Simulation summary

With MACE-MPA-0 (machine-learned potential), we obtain for La3Fe2O7 [I4/mmm] (remark: without LO-TO splitting) a top optical phonon of 584 cm⁻¹.
With r²SCAN, we obtain for Ge5Si2 [R3m] (at 3 GPa) a volume of 21.2 Å³ per atom.
With PBE0, we obtain for TiSi3O8 [P2/m] (+1.5% biaxial strain parallel to (001)) a calculated smallest direct gap of 3.599 eV.
Calculations on Nb3Pb2 [P4/mbm] with r²SCAN yield a density of 10.99 g/cm³, a mean distance to the nearest neighbour of 2.837 Å, a lattice constant a of 7.523 Å, a lattice constant c of 3.700 Å and a mean distance from the Pb site to its 9 nearest neighbours of 2.912 Å.
With Stillinger-Weber (force field), we obtain for ordered HgSe0.75Te0.25 [R3m] an elastic constant C44 of 15.68 GPa, a Poisson's ratio (Hill average) of 0.344, a longitudinal speed of sound in a polycrystal of 2.929 km/s, a transverse speed of sound in a polycrystal of 1.430 km/s and an elastic Debye temperature of 154.9 K.
With PBEsol, we obtain for Ba2FeF6 [I4/mmm] (spins alternating (101) planes) a net moment of 0.00 μB per atom.
Calculations on ordered In0.5Sc0.5N [P3m1] with r2SCAN+rVV10 (remark: doubtful) yield a hole mass (harmonic mean over directions) of 0.299 m_e.
Calculations on Rh2NiSe6 [C2/m] with PET-OMat-S (machine-learned potential) yield a shear modulus (Hill average) of 35.08 GPa, a Young's modulus (Hill average) of 92.20 GPa, a Poisson's ratio (Hill average) of 0.314, a longitudinal speed of sound in a polycrystal of 4.274 km/s, a transverse speed of sound in a polycrystal of 2.226 km/s and an elastic Debye temperature of 276.7 K.